Computed values

Q: What does WC give for zinc-blende AlAs (F-43m) (+1% biaxial strain in the (001) plane)?
A: The min. optical phonon freq. at Γ (imag. as negative) is 348.5 1/cm.

Task: estimate the HSE06 result for In4AsP3 (P-43m).
Answer: calculated band gap 0.78 eV

Q: What does MACE-MPA-0 (machine-learned potential) give for Cs<sub>2</sub>InBiCl<sub>6</sub> (P4/mmm) (remark: without LO-TO splitting)?
A: The highest phonon wavenumber at q = 0 (without LO–TO splitting) is 230 1/cm.

Task: estimate the HSE06@PBE result for Al<sub>4</sub>TeSe<sub>2</sub>S (P3m1) (lattice parameters set to Ga<sub>4</sub>TeSe<sub>2</sub>S values).
Answer: calculated band gap 1.42 eV

Q: What does PBE give for Mg<sub>2</sub>CdZn<sub>3</sub>O<sub>6</sub> (P3m1) ((11-20) biaxial strain, ε = +1%)?
A: The calculated band gap is 1.08 eV.

Q: What does PW91 give for a sheet of GeBiInTe4 (+1.2% uniaxial strain along a shortest lattice vector) (remark: doubtful)?
A: The electron work function is 5.00 eV.

Task: estimate the r2SCAN result for TiSi<sub>2</sub>GeO<sub>8</sub> (P-1) (at 8 GPa).
Answer: hole eff. mass (directional harmonic avg.) 1.433 mₑ

Task: estimate the revPBE result for tetragonal silicon disulfide (I-42d) ((001) biaxial strain, ε = +1.5%).
Answer: calculated band gap 2.98 eV